Simulation summary

SrSn4Se3S2 (space group Immm) / PET-OMAD-S (machine-learned potential) (remark: doubtful: the cell and its end members may not have kept one structure) / energy relative to the composition-weighted average of SrSn4Se5 and SrSn4S5 in their Immm forms: -1.524 meV atom⁻¹